Crystal & Symmetry & Theory & Minimum Ge–S interatomic distance [angstrom] & Minimum Ge–Se interatomic distance [angstrom] \\
\hline
ordered GeSe$_{0.5}$S$_{0.5}$ & #26 & r2SCAN+rVV10 & 2.42 & 2.54 \\